Calculated properties

AuGaGe (F-43m); r²SCAN; plasma frequency 6.90 eV; rms Fermi velocity 11.3 ×10⁵ m/s; resistivity times mean free path 12.0 ×10⁻¹⁶ Ω m²
Br2Cl6K3W (C2/m); r2SCAN+U+rVV10 shifted to the HSE06 gap; refractive index at 589 nm (at 3° from c) 1.78; refractive index at 589 nm (nearly perpendicular to the bc plane) 1.86; refractive index at 589 nm (along b) 1.90
Al5RhSc6 (Cmmm); r²SCAN; field gradient Vzz (Rh) -2.68 ×10²¹ V/m²; field gradient's asymmetry (Rh) 0.17
Br4OPaTl (C2/m); r2SCAN+rVV10 shifted to the HSE06 gap; onset of direct absorption at 1 per μm 3.54 eV; calculated onset above band gap 0.23 eV; onset of direct absorption at 10 per μm 4.02 eV; direct absorption at 589 nm 0.00 per μm; efficiency of an ideal solar cell 0.5 μm thick by direct absorption 1.0 %
BaNiSb (P213); r2SCAN+rVV10; volume 27.0 Å³ per atom
BiMg2Pd4Sb (R-3m); r²SCAN; formation energy -0.52 eV per atom
AgRhSr (Imma); r²SCAN; mean Bader basin volume (Sr) 18.1 Å³; mean Bader basin volume (Rh) 23.2 Å³; mean Bader basin volume (Ag) 21.2 Å³
CaTiIrO6 (P-31c); r²SCAN; gap slope with pressure -6.1 meV/GPa; calculated gap slope with log volume 0.63 eV; calculated least direct gap slope with log volume 0.39 eV; log moment slope with log volume 0.08; hydrostatic bulk modulus 103 GPa
Ag3AuZn (C2/m); r²SCAN; elastic constant (C46) -4.2 GPa
Ag4Al7 (C2/m); r²SCAN; states at the Fermi level 0.30 per eV per atom
CsI6ScSn (P312); r2SCAN+rVV10; energy above hull 57 meV/atom; cohesive energy 3.09 eV/atom; density 4.01 g/cm³; formation energy with spin-orbit coupling -1.160 eV/atom
Rh2AuBi2 (P4/mbm); r²SCAN; states at the Fermi level 0.59 per eV per atom